Compound  Case  Functional  Remark  Formation energy of the most favorable site in the +1 charge state [eV]  ΔE_f(q = -1) at the lowest-energy site, with q = -1 limited to the hydride [eV]
interstitial hydrogen in amorphous InGaZnO4  Δμ = 0 relative to ½H2, E_F = CBM, sample 1 with 168 atoms  HSE06  a learned potential made the glass; not checked against measurements  -1.08  0.53